Q: What does DD-RSH-CAM give for the Y_{i} defect in monoclinic LuY3O6 (C2, monoclinic) (remark: further charges may be stable)?
A: The E(3+/2+) - E_VBM is 5.00 eV, the E_CBM - E(3+/2+) is 2.03 eV, the E(2+/0) - E_VBM is 5.60 eV, the E_CBM - E(2+/0) is 1.42 eV, the E(0/2-) - E_VBM is 6.21 eV and the E_CBM - E(0/2-) is 0.82 eV.